DFT results

When AsCd4Cl2Sb (space group #82) is calculated with PET-OMat-S (machine-learned potential), the C11 is 27.50 GPa, the C12 is 23.70 GPa, the C13 is 22.36 GPa, the C33 is 41.85 GPa and the C44 is -1.73 GPa. We ran HSE on BaBr5SbSr3 (space group #44) and found that its calculated VBM–CBM gap is 2.11 eV.